DFT results

According to hybrid DFT (HSE06), the (100) surface of Ti6RhCu in I4/mmm (8.5 Å film) (remark: doubtful: it includes the strain energy of another functional's geometry) has a surface energy of 1.98 J/m2.
At the hybrid DFT (HSE06) level, a (110)-oriented orthorhombic InLiK2As2 surface in No. 64 (14.8 Å slab) shows a surface energy of 0.48 J/m2.
According to hybrid DFT (HSE06), a (110)-oriented cubic AgAuCaSr surface in No. 216 (7.9 Å slab) (remark: doubtful: it includes the strain energy of another functional's geometry) has a surface energy of 0.51 J/m2.
At the DFT (PBEsol) level, a (001)-oriented tetragonal Cu4YP2 surface in No. 136 (3.7 Å slab) shows a surface energy of 1.44 J/m2.
At the hybrid DFT (HSE06) level, a (10-10)-oriented hexagonal AlPt2Y3Mg3 surface in No. 189 (19.3 Å slab) (remark: doubtful: it includes the strain energy of another functional's geometry) shows a surface energy of 1.23 J/m2.
According to MACE-MPA-0 (machine-learned potential), a (010)-oriented monoclinic SrH2PbO2Br2 surface in No. 8 (8.1 Å slab) has a surface energy of 0.37 J/m2.
At the DFT (r2SCAN) level, a (10-10)-oriented hexagonal Co3Ta2Si surface in No. 194 (8.3 Å slab) shows a surface energy of 3.26 J/m2.
At the GAM level, a (10-11)-oriented rhombohedral Co6Ru surface in No. 148 (12.4 Å slab) (remark: doubtful: it includes the strain energy of another functional's geometry) shows a surface energy of 2.69 J/m2.
According to DFT (PBEsol), a (110)-oriented tetragonal GaZn2Y3 surface in No. 123 (5.0 Å slab) has a surface energy of 1.21 J/m2.
According to vdW-DF2, a (100)-oriented orthorhombic PdNb2 surface in No. 69 (5.4 Å slab) (remark: doubtful: it includes the strain energy of another functional's geometry) has a surface energy of 1.80 J/m2.
According to DFT (r2SCAN), a (001)-oriented orthorhombic NbSrO3 surface (5.7 Å slab) has a surface energy of 1.32 J/m2.
According to hybrid DFT (HSE06), a (010)-oriented orthorhombic Cd3S2Se surface in No. 43 (12.5 Å slab) has a surface energy of 0.35 J/m2.
According to r2SCAN+rVV10, a (11-20)-oriented hexagonal GaNiTi4N2 surface in No. 187 (7.4 Å slab) (remark: doubtful: it includes the strain energy of another functional's geometry) has a surface energy of 2.37 J/m2.
At the WC level, a (001)-oriented monoclinic cobalt monosilicide surface in No. 14 (9.0 Å slab) (remark: doubtful: it includes the strain energy of another functional's geometry) shows a surface energy of 2.25 J/m2.
According to hybrid DFT (HSE06), the (101) surface of Hf2NiZnN in P4/nmm (13.0 Å film) (remark: doubtful: it includes the strain energy of another functional's geometry) has a surface energy of 1.78 J/m2.
At the SevenNet-0 (machine-learned potential) level, a (10-10)-oriented trigonal CuCoRu surface in No. 164 (6.7 Å slab) shows a surface energy of 2.30 J/m2.